Calculated properties

At the r2SCAN meta-GGA level, Fe13Ge3 in Pm-3m shows a formation energy of -0.05 eV/atom.